Simulation summary

When the formation of 2 carbon adatoms from surface-bound C2 on the copper (111) face is calculated with optB88-vdW//rev-vdW-DF2 (remark: the same calculation in rev-vdW-DF2 missed its lab check; only an estimate, as no saddle converged; the top lies below the separated reactants or products), the activation energy from the adsorbed reactant is 2.81 eV.

When CoSi$_{2}$(110), Co/Si-terminated: CO* → C* + O* is calculated with optB88-vdW//rev-vdW-DF2 (remark: the same calculation in rev-vdW-DF2 missed its lab check; a much lower path may exist), the activation energy from the adsorbed reactant is 2.07 eV and the E$_{TS}$ relative to the gas-phase reactant is 0.36 eV.

We ran RPBE//rev-vdW-DF2 on the reaction CoH(PF3)4* → Co(PF3)4* + H* on Al/Co-terminated CoAl(110) precovered with 1.9 PF3 per nm² (1.6 nm² cell) (remark: the program warned about an electronic state; the reactant is unbound in this method, so this means little) and found that its activation energy from the adsorbed reactant is 0.84 eV.

We ran r2SCAN+rVV10//rev-vdW-DF2 on scission of chemisorbed SiH$_{3}$F into adsorbed SiH$_{3}$ and adsorbed F on CsCl-type RuSi(110) with Ru/Si termination (remark: the same calculation in rev-vdW-DF2 missed its lab check; it probably has a faster way to split) and found that its activation energy from the adsorbed reactant is 1.15 eV and its E$_{TS}$ relative to the gas-phase reactant is -0.77 eV.

We ran rev-vdW-DF2 on the reaction Ru(C6H6)(chd)* → Ru(cyclo[CCHCHCHCHCH])(chd)* + H* on Ru(0001) precovered with 5.0 O per nm² (1.59 nm² cell, chd: 1,3-cyclohexadiene) (remark: this method missed its lab check on clean surfaces' barriers) and found that its activation energy from the adsorbed reactant is 0.56 eV and its transition-state energy relative to that on the clean surface, both referenced to the gas phase is -0.01 eV.

We ran rev-vdW-DF2 on the reaction H2* → 2 H* on Al/Ni-terminated NiAl(110) (remark: this method missed its lab check; DFT didn't follow the whole path) and found that its activation energy from the adsorbed reactant is 0.21 eV and its E$_{TS}$ relative to the gas-phase reactant is 0.17 eV.

We ran rev-vdW-DF2 on Al(CH$_{3}$)$_{3}$Br(a) → Al(CH$_{3}$)$_{3}$(a) + Br(a) on the Mo(110) facet (remark: this method missed its lab check; an adsorbate has partly split; a pose with a barely broken bond is lower; the path may rise further; only an estimate, as no saddle converged; further bonds break past the saddle) and found that its activation energy from the adsorbed reactant is 0.01 eV.

When the reaction cyclo[C(C)CCHCHCH]* → CCHCHCHCC* on Rh(111) is calculated with r2SCAN+rVV10//rev-vdW-DF2 (remark: the same calculation in rev-vdW-DF2 missed its lab check; the slab's lower magnetic state isn't used), the activation energy from the adsorbed reactant is 0.79 eV.

When the reaction Ti(N(CH3)2)4* → Ti(N(CH3)2)3* + N(CH3)2* on Si-terminated C49-TiSi2(021) (axes a < c < b) is calculated with optB88-vdW//rev-vdW-DF2 (remark: the same calculation in rev-vdW-DF2 missed its lab check), the activation energy from the adsorbed reactant is 0.35 eV and the E$_{TS}$ relative to the gas-phase reactant is -1.46 eV.

We ran RPBE//rev-vdW-DF2 on the reaction Mo((CH3)3CN)(NH)* → Mo((CH3)3CNH)N* on Mo/N-terminated β-Mo2N(001) (remark: the program warned about an electronic state) and found that its activation energy from the adsorbed reactant is 2.94 eV.

When cleavage of hydrogen from surface-bound SiHBr$_{2}$, with SiBr$_{2}$ and H both staying adsorbed, on TaSi$_{2}$(10$\bar{1}$2) terminated by silicon is calculated with RPBE//rev-vdW-DF2, the activation energy from the adsorbed reactant is 0.20 eV.

When CH₂CNC(a) → CH₂C(a) + CN(a), CoSi(100), Co/Si termination is calculated with optB88-vdW//rev-vdW-DF2 (remark: the same calculation in rev-vdW-DF2 missed its lab check), the activation energy from the adsorbed reactant is 1.03 eV.

We ran optB88-vdW//rev-vdW-DF2 on the reaction MoO2Br* → MoOBr* + O* on Si-terminated Mo3Si(110) (remark: the same calculation in rev-vdW-DF2 missed its lab check) and found that its activation energy from the adsorbed reactant is 0.76 eV.

When CHCHCHC(a) → CHCHCH(a) + C(a) on a tetragonal WSi$_{2}$(112) slab terminated by Si is calculated with optB88-vdW//rev-vdW-DF2 (remark: the same calculation in rev-vdW-DF2 missed its lab check; the surface itself rearranges; the barrier may be too low, as DFT didn't follow the whole path; a much lower path may exist), the activation energy from the adsorbed reactant is 1.58 eV.

We ran rev-vdW-DF2 on the reaction CH2CHCHC* → CHCHCHC* + H* on Al/Ir-terminated IrAl(110) (remark: this method missed its lab check) and found that its activation energy from the adsorbed reactant is 0.75 eV.

When C$_{2}$H$_{2}$_ad → 2 CH_ad on Ir(111) is calculated with rev-vdW-DF2 (remark: this method missed its lab check), the activation energy from the adsorbed reactant is 0.63 eV and the E$_{TS}$ relative to the gas-phase reactant is -2.43 eV.